Simulation summary

When PtSiTi (Pnma) (+1.6% biaxial strain in (001), no Poisson relaxation) is calculated with PET-OMAD-S (machine-learned potential) (remark: without LO-TO splitting), the maximum zone-center phonon frequency (no LO-TO splitting) is 405 cm⁻¹. When Hg4Ni (Im-3m) is calculated with r2SCAN (remark: without LO-TO splitting), the maximum zone-center phonon frequency (no LO-TO splitting) is 209 cm⁻¹. When SnZn5 (R32) is calculated with LDA (remark: without LO-TO splitting), the maximum zone-center phonon frequency (no LO-TO splitting) is 222 cm⁻¹. When LiYTe2 (R-3m) (on the lattice of LiSbTe2) is calculated with PET-OMat-S (machine-learned potential) (remark: without LO-TO splitting), the maximum zone-center phonon frequency (no LO-TO splitting) is 220 cm⁻¹. We ran GFN1-xTB (tight binding) on MoS4Ti (P-6m2) (remark: doubtful: it relaxed to a cell whose proportions differ from the given one's by over 8%; without LO-TO splitting) and found that its maximum zone-center phonon frequency (no LO-TO splitting) is 396 cm⁻¹. We ran PBE on Ca2IP (R-3m) (+2.4% [11-20] uniaxial strain) (remark: without LO-TO splitting) and found that its maximum zone-center phonon frequency (no LO-TO splitting) is 249 cm⁻¹. We ran PET-MAD-S 1.6+D3(BJ) (machine-learned potential) on AsGaInP (Pmm2) ((100) biaxial strain, ε = -0.5%) (remark: without LO-TO splitting) and found that its maximum zone-center phonon frequency (no LO-TO splitting) is 328 cm⁻¹. We ran SevenNet-l3i5 (machine-learned potential) on AgAlCo (F-43m) (remark: not the ground state; without LO-TO splitting) and found that its maximum zone-center phonon frequency (no LO-TO splitting) is 224 cm⁻¹.